BaCo2Ge (space group P63/mmc)
functional: SevenNet-l3i5 (machine-learned potential)
Hill-averaged shear modulus G_H: 31.62 GPa
VRH-averaged elastic modulus E: 83.98 GPa
elastic tensor component C11: 213.6 GPa
elastic tensor component C12: 89.43 GPa
elastic tensor component C13: 34.53 GPa
elastic tensor component C33: 86.27 GPa

cubic PdAl2 (space group Fm-3m, no. 225), at 16 GPa
functional: DFT (r2SCAN)
density of states within about 0.2 eV of the Fermi energy: 0.344 states/eV per atom
Fermi velocity averaged over the Fermi surface: 11.40 10⁵ m/s

cubic La6Al2O (space group Fm-3m, no. 225)
functional: DFT (r2SCAN)
E_f: -0.81 eV per atom

tetragonal SnGe4S3Te2 (space group I4mm, no. 107)
functional: DFT (PBEsol)
remark: doubtful: the gap is so narrow that the bands may be crossed or inverted
calculated direct band gap: 0.251 eV

Nb3Mn8Zn (space group P3m1)
functional: PET-OMat-S (machine-learned potential)
softest optical mode frequency at q = 0 (negative if unstable): 95.04 cm-1

rhombohedral Y2PtPd3 (space group R-3m, no. 166)
functional: MACE-MPA-0 (machine-learned potential)
elastic tensor component C44: 44.59 GPa
ν (Hill average): 0.333
v_L (polycrystal): 4.377 km s⁻¹
transverse sound velocity v_t of the polycrystalline aggregate: 2.188 km s⁻¹
Debye temperature from elastic constants: 272.8 K

cubic KRbU2O6 (space group Fm-3m, no. 225)
functional: DFT (PBEsol)
lattice parameter a: 8.594 Å
density: 7.290 g/cm³
average distance from each atom to its closest neighbor: 2.326 Å
minimum distance from Rb to its nearest neighbors: 3.038 Å
longest Rb–neighbour distance in the first coordination sphere: 3.038 Å

orthorhombic MgB4 (space group Pnma, no. 62), +2.4% biaxial strain in the (100) plane, other dimensions held
functional: DFT (r2SCAN)
harmonic mean of the directional hole effective masses: 0.287 m_e
strain-induced change in total energy: 13.38 meV/atom
⟨σ_∥⟩ (tension positive): 9.784 GPa

rhombohedral MoTiCSi (space group R3m, no. 160)
functional: TPSS
density of states within about 0.2 eV of the Fermi energy: 0.762 states/eV per atom
Fermi velocity averaged over the Fermi surface: 3.432 10⁵ m/s

C15H10O2 (space group P-1)
functional: DD-r2SCANH
calculated direct band gap: 3.494 eV

monoclinic BaPbHgO2I2 (space group Cm, no. 8)
functional: DFT (r2SCAN)
density: 7.000 g/cm³
average distance from each atom to its closest neighbor: 2.568 Å
lattice parameter a: 12.32 Å
unit-cell edge length b: 4.289 Å
length of lattice vector c: 8.893 Å
angle β between the conventional lattice vectors a and c: 123.0 degrees

monoclinic MgHg2Zn2Te5 (space group C2, no. 5)
functional: hybrid DFT (HSE06)
energy difference ΔE with respect to the I-4m2 ordered configuration: 0.454 meV/atom

trigonal Fe6CN2 (space group P-31m, no. 162), at 5 GPa
functional: DFT (PBEsol)
density of states within about 0.2 eV of the Fermi energy: 1.015 states/eV per atom
spin polarization P close to the Fermi level: -49.56 %
maximum local spin moment: 1.392 μB
spin-orbit-induced magnetic anisotropy energy (positive for an easy axis): -0.062 meV/atom
magnetocrystalline anisotropy energy density (positive for an easy axis): -1.113 MJ/m³
m_L (most magnetic element): 0.015 μB

Ag2CdSiSe2Te2 (space group Fmm2)
functional: TM
remark: doubtful: it includes the strain energy of another functional's geometry
E_f: -0.14 eV per atom

Ba4TiSn2RuO12 (space group R-3m)
functional: HSEsol
calculated bandgap energy: 2.18 eV

rhombohedral YGa3B4O12 (space group R32, no. 155), at 16 GPa
functional: DFT (r2SCAN)
electron band mass: 1.15 m_e